{"formula": "Rb5NaO2Te", "sg": "P4/mmm", "case": "neutral Te-on-Na antisite, 36-atom cell", "xc": "r2SCAN+D3(BJ)-ATM", "total spin magnetic moment of the cell [μ_B]": 1, "maximum site-projected spin moment [μ_B]": 0.260}
{"formula": "fluorite-type AmO₂", "case": "neutral v_Am center, 24-atom simulation cell", "xc": "HSE12s", "total spin magnetic moment of the cell [μ_B]": 31, "maximum site-projected spin moment [μ_B]": 4.625}
{"formula": "rhombohedral ZnBi₂MnO₆", "sg": "R3", "case": "neutral v_Bi center (site 2 of 2), 30-atom simulation cell", "xc": "r²SCAN", "total spin magnetic moment of the cell [μ_B]": 6, "maximum site-projected spin moment [μ_B]": 2.592}
{"formula": "tetragonal MnFe₂Rh₉", "sg": "P4/mmm", "case": "neutral v_Fe center, 48-atom simulation cell", "xc": "r²SCAN", "remark": "not the ground state; doubtful", "total spin magnetic moment of the cell [μ_B]": 44.47}
{"formula": "eulytine (Bi₄Si₃O₁₂)", "case": "Re_Bi center, site fraction 1/8", "xc": "SCAN+rVV10", "total spin magnetic moment of the cell [μ_B]": 2, "maximum site-projected spin moment [μ_B]": 1.717}
{"formula": "orthorhombic GeSe", "case": "Mn_Ge center, site fraction 1/16", "xc": "rVV10", "total spin magnetic moment of the cell [μ_B]": 5, "maximum site-projected spin moment [μ_B]": 4.219}
{"formula": "tetragonal AgInTe₂", "sg": "I4̄2d", "case": "Mo_Ag center, Mo doping level: 25%", "xc": "GGA-PBEsol", "remark": "doubtful", "total spin magnetic moment of the cell [μ_B]": 0.210, "maximum site-projected spin moment [μ_B]": 0.126}
{"formula": "rhombohedral perovskite LaGaO₃", "case": "P_O center, P doping level: 16.7%", "xc": "r²SCAN", "total spin magnetic moment of the cell [μ_B]": 1, "maximum site-projected spin moment [μ_B]": 0.485}
{"formula": "SiO2", "sg": "P6322", "case": "Nb substituting for Si, 1 in 12", "xc": "r²SCAN", "total spin magnetic moment of the cell [μ_B]": 1}
{"formula": "paramontroseite VO₂", "case": "Mn_V center, Mn doping level: 12.5%", "xc": "HSE06", "total spin magnetic moment of the cell [μ_B]": 10, "maximum site-projected spin moment [μ_B]": 3.089}
{"formula": "monoclinic Ni₂VPO₇", "sg": "Cm", "case": "neutral Va_Ni center, 33-atom simulation cell", "xc": "GGA-PBEsol", "total spin magnetic moment of the cell [μ_B]": 8, "maximum site-projected spin moment [μ_B]": 1.540}
{"formula": "rhombohedral Ba₂NH", "sg": "R3m", "case": "neutral v_Ba center (site 1 of 2), 28-atom simulation cell", "xc": "mBEEF", "total spin magnetic moment of the cell [μ_B]": 2, "maximum site-projected spin moment [μ_B]": 0.443}
{"formula": "orthorhombic ordered In₀.₂₅Ga₀.₂₅Al₀.₅N", "sg": "Amm2", "case": "neutral v_Ga center, 32-atom simulation cell", "xc": "HSE06", "total spin magnetic moment of the cell [μ_B]": 3, "maximum site-projected spin moment [μ_B]": 0.539}
{"formula": "beta-Na₂ThF₆", "case": "S_F center (3-fold site), site fraction 1/18", "xc": "r²SCAN", "total spin magnetic moment of the cell [μ_B]": 1, "maximum site-projected spin moment [μ_B]": 0.729}
{"formula": "rhombohedral BaMnO₃", "sg": "R3m", "case": "neutral v_Mn center (site 3 of 3), 30-atom simulation cell", "xc": "GGA-PBEsol", "total spin magnetic moment of the cell [μ_B]": 5, "maximum site-projected spin moment [μ_B]": 2.285}
{"formula": "body-centered cubic Au", "case": "Co_Au center, site fraction 1/32", "xc": "GGA-PBEsol", "remark": "doubtful", "total spin magnetic moment of the cell [μ_B]": 1.772}